DFT results

## bare W(110), surface W atom (bonded to 10 W, and to Co of the adsorbate; level with the adsorbate-free surface's top heavy atom; one of 3 alike) beside the adsorbed product of the step Co(C5H5)(CO)* → Co(C5H5)* + CO* (earlier: CoCp(CO)2 dissociates at its bond to CO), coverage 0.88 per nm²
RPBE ΔSCF on r2SCAN+rVV10 geometries results
remark: its lab check passed, but had no case like this; the product may have lower forms
binding energy of the W 4f7/2 photoemission line (zero at the Fermi level, calibrated using one measured line): 31.19 eV
W 4f7/2 BE shift from the substrate signal: -0.21 eV